MnVAlB2 (C2/m) | WC (remark: doubtful: it includes the strain energy of another functional's geometry) | Mn2AlB2–V2AlB2 mixing energy (Cmmm endmembers as reference) -17.56 meV per atom